Calculated properties

When the gas-phase dissociative electron attachment e⁻ + HfCl4(SMe2) → HfCl3(SMe2) + Cl⁻ is calculated with r²SCAN-D4//ωB97X-D3(BJ) (remark: not checked against measurements), the thermochemical threshold energy at 0 K is 1.53 eV.
We ran DD-r²SCAN on a Cu-on-Ga substitution (Cu_Ga) in beta-Ga2O3 (Ga site, CN = 6 (O), d_avg = 2.00 Å, M = 3 μB (q = +1), 2 μB (q = 0)) and found that its mass-weighted displacement ΔQ between the charge states (+1/0) is 2.43 amu^½ Å and its largest displacement of an atom between the charge states (+1/0) is 0.22 Å.
We ran rev-vdW-DF2//r²SCAN+rVV10 on the reaction [C5H7O2]* + Hf(NMe2)4 → NMe2* + [C5H7O2]Hf(NMe2)3* (Hf(NMe2)4 = tetrakis(dimethylamido)hafnium) at a full inhibitor layer of acetylacetone (enol) (bound by Hacac + OH* → C5H7O2* + H2O; 3.3 per nm²) on a-HfO2 with a surface OH coverage of 6.7 per nm² (slab cell with a surface area of 1.19 nm²) (remark: not checked against measurements; from a constrained structure, not a true saddle; one patch of a glass that a learned potential made) and found that its transition-state energy (relative to the separated reactants) is 1.61 eV and its activation barrier (from the adsorbed state) is 2.24 eV.
We ran r²SCAN on an O atom (bonded to 1 In and 2 Zn; 2.63 Å from the defect) at interstitial H (charge -1; as H on metal; nearest metals Ga at 1.7 Å, Zn at 1.8 Å, Zn at 2.1 Å, Zn at 3.3 Å and Ga at 3.7 Å) in reduced-density amorphous InGaZnO4 (ρ = 5.53 g cm⁻³) (remark: such values missed their lab check; a learned potential made the glass; usually not the lowest form at this charge; includes a lasting rearrangement of the glass) and found that its quadrupole coupling C_Q of ¹⁷O is 4.22 MHz and its field-gradient asymmetry η is 0.78.
When a C atom (bonded to 3 H and C) of intact adsorbed EtSH on bare (010) surface of NiSi (space group Pnma, b < a and b < c) (surface coverage 0.89 nm⁻²) is calculated with r²SCAN on r²SCAN+rVV10 geometries (remark: the thin slab distorts; the surface is metastable, as it has a lower form; at best metastable, as a reacted form is lower), the Bader charge of C (ground state) is 0.03 e.
We ran rev-vdW-DF2 with spin-orbit coupling on a bilayer of MoSSe (S-Mo-Se from the bottom) on MoSSe (Se-Mo-S from the bottom) midway between AbA BcB and AbA CaC stacking (bottom-up stacking notation, uppercase anions, clamped-ion calculation with symmetric dual-gate doping and 300 K carriers) (remark: not checked against measurements) and found that its electronic free energy relative to AbA BcB stacking with 3×10¹³ electrons per cm² is 17.70 meV per unit cell.
When Zn,O-codoped wurtzite GaN with 4.17% of the cation sites occupied by Zn and 4.17% of the anion sites by O (fully relaxed, one Ga46Zn2N46O2 SQS, lowest unconstrained polarization switching pathway found for 48 f.u.) is calculated with DFT-LDA (remark: not checked against measurements), the switching barrier is 118.1 meV per formula unit.
When the reaction H* + H* → H2(g) (recombinative desorption) at the two atoms of one dimer (Ge-H and Ge-H) on hydrogen-passivated germanium (001) surface with 2×1 periodicity (lateral cell area of 2.56 nm²) is calculated with HSE06-D3(BJ)//r²SCAN+rVV10 (remark: not checked against measurements), the reaction energy (to the separated products) is 1.40 eV, the reaction energy (to the adsorbed products, before desorption) is 1.32 eV and the desorption energy of the gaseous product is 0.08 eV.
When HfCp(NMe2)3 adsorbed on hydroxylated wurtzite ZnO(10-10), with 3.0 terminal OH, 3.0 bridging OH and 3.0 H2O per nm² (molecularly adsorbed at 0.75 per nm²) is calculated with r²SCAN+rVV10 (remark: at best metastable, as a reacted form is lower in r2SCAN+rVV10), the shortest hydrogen bond (O-H···N, from the surface's H to the acceptor) is 1.98 Å, the largest change in Hf-N bond length on adsorption is 0.065 Å, the largest change in Hf-C bond length on adsorption is -0.018 Å and the largest change in C-N bond length on adsorption is 0.014 Å.
When the gas-phase reaction Al(CH3CH(CH2)CH3)2(Me-amd) → Al(CH3CH(CH2)CH3)(Me-amd) + CH3CH(CH2)CH3 (Me-amd: N,N'-dimethylacetamidinate) is calculated with a collision-limit estimate on r²SCAN-D4//PBE0-D3(BJ) with Lindemann falloff (remark: not checked against measurements), the log10 of an upper bound on the rate constant in s⁻¹ (300 °C, in 100 Pa of N2) is -7.4.
When an interstitial Ni atom (Ni_i) in cubic diamond (C) (neutral defects at 1e20 cm⁻³) is calculated with r²SCAN + T-matrix and Boltzmann transport (remark: this method missed its lab check), the lattice thermal conductivity at 300 K (with only the defect's force-constant change, as if it had no mass) is 445 W/(m K).
When the oxidation of the Si-Si bond in the silicon cluster model Si(OH)3-SiH3 by aqueous H2O2/NH3 (3 additional explicit water molecules, 1 M preassociated etchant, stepwise oxidation) is calculated with PBE0-D3(BJ)/SMD//B3LYP-D4 (remark: this method missed its lab check), the Gibbs energy of the reactant complex relative to the separated reactants (25 °C) is 18.2 kJ/mol, the Gibbs energy of the first transition state relative to the separated reactants (Si-O forms, 25 °C) is 49.5 kJ/mol, the Gibbs energy of the intermediate relative to the separated reactants (adduct, 25 °C) is 33.9 kJ/mol, the Gibbs energy of the second transition state relative to the separated reactants (Si-O forms, Si-Si breaks, O-O breaks and H transfer, 25 °C) is 47.2 kJ/mol and the Gibbs energy of the product complex relative to the separated reactants (25 °C) is -507.0 kJ/mol.
We ran rev-vdW-DF2 on the reaction CH3C(CH2)CH3* → CH3C(CH2)CH2* + H* on Al-terminated RuAl(100) (remark: this method missed its lab check) and found that its activation barrier from the adsorbed reactant is 1.08 eV and its energy of the transition state relative to the gas-phase reactant is 0.25 eV.
We ran r²SCAN on ordinary Zn–O bond in the vicinity of the interface of amorphous HfO2 on amorphous In3GaZn2O8 (0.9 Å into the amorphous HfO2 from interface 1, total charge 0, reaction: Zn-O + H2 → Zn-H + H-O) (remark: one path at one site in one model; the bonds that change differ from those named; not checked against measurements) and found that its energy of the initial state relative to the neutral site alone and H2 in the gas is 0.31 eV, its energy of the transition state relative to the neutral site alone and H2 in the gas is 1.38 eV and its energy of the final state relative to the neutral site alone and H2 in the gas is 0.52 eV.
We ran rev-vdW-DF2//r²SCAN+rVV10 on 1,3-diisopropylimidazol-2-ylidene adsorbed on methyl-terminated amorphous SiO2 with residual OH (2.8 Si-CH3 and 1.4 OH per nm²), a model of SiOCH (slab cell with a surface area of 1.45 nm²) (remark: not checked against measurements; one patch of a glass that a learned potential made; the slab may have a lower form) and found that its molecular adsorption energy (negative if bound) is -0.86 eV.
Experiment gives Mo (bcc, Im-3m) a mean surface energy of 2.2 J/m². When the Mo(411) surface [Im-3m] (stepped surface with (211) terraces, unreconstructed) is calculated with RPBE on rescaled PBEsol geometries (remark: not checked against measurements), the surface energy is 2.9 J/m2.